Computed values

1. hydrogen-passivated Si(100)-2×1 surface with one hydrogen atom on each dimer atom, etch step (*Si)2(*SiH)Si(CH3) + H2O(g) → (*Si)2Si(CH3)(OH) + *SiH2 (H2O breaking the Si-Si dimer bond), lateral cell size: 1.18 nm²: transition-state theory on HSE06-D3(BJ)//r2SCAN+rVV10 (remark: r2SCAN+rVV10 missed its lab check on barriers) log10 of the rate of crossing the barrier in s⁻¹ (from the gas at 1 Torr, per free site, 25 °C) -21.5, log10 of the rate of crossing the barrier in s⁻¹ (from the gas at 1 Torr, per free site, 250 °C) -11.4, log10 of the rate of crossing the barrier in s⁻¹ (from the gas at 1 Torr, per free site, 600 °C) -5.9, log10 of the rate constant of crossing the barrier in s⁻¹ (from the adsorbed state, 25 °C) -15.3, log10 of the rate constant of crossing the barrier in s⁻¹ (from the adsorbed state, 250 °C) -4.3